DFT results

When the reaction HfCl4 → HfCl3* + Cl* at a full inhibitor layer of trimethoxy(propyl)silane (bound by Si(nPr)(OMe)3 → SiC6H15O3* + ½ H2; 1.8 per nm²) on bare Pt(111) (1.67 nm² cell) is calculated with r²SCAN+rVV10 (remark: not checked against measurements), the reaction energy (from the separated reactants to the adsorbed products) is -1.32 eV.
We ran r2SCAN on F_O in amorphous In-Ga-Zn-O (In:Ga:Zn = 10:1:1) (on a threefold-coordinated O site with In neighbors at 2.01, 2.12 and 2.14 Å in the pristine host) (remark: a learned potential made the glass; not checked against measurements; one site in one model; in a larger cell the conduction band may take its electrons) and found that its transition level below conduction band (+1/-1) is -0.99 eV.
When gaseous Fe(OH)2⁻ (quartet, anion of: dihydroxoiron) is calculated with ωB97X-D3(BJ), the zero-point energy is 0.647 eV, the lowest harmonic wavenumber is 112 cm-1 and the highest harmonic wavenumber is 3874 cm-1.
We ran ωB97X-D3(BJ) on gaseous HfF(OH)2 (name: fluorodihydroxohafnium) and found that its Hirshfeld charge on the Hf atom is 0.72 e, its Hirshfeld charge on the F atom is -0.30 e, its Hirshfeld charge on each hydroxo ligand is -0.21 e, its Hirshfeld spin population on the Hf atom is 0.96, its Hirshfeld spin population on the F atom is 0.01 and its Hirshfeld spin population on each hydroxo ligand is 0.02.